KSrLaCl6 [No. 163] was studied in r²SCAN+rVV10, where its principal EFG component V_zz at the K site equals 0.67 ×10²¹ V/m², its η of the EFG at K equals 0.00, its size of the K NMR quadrupolar coupling C_Q equals 0.982 MHz, its highest ν_NQR(K) equals 0.491 MHz, its principal EFG component V_zz at the Sr site equals 2.40 ×10²¹ V/m² and its η of the EFG at Sr equals 0.00.
Within DFT-r2SCAN, YNi3Si2 [No. 194] is found to have a ρλ along the worst axis of 24.1 ×10⁻¹⁶ Ω m².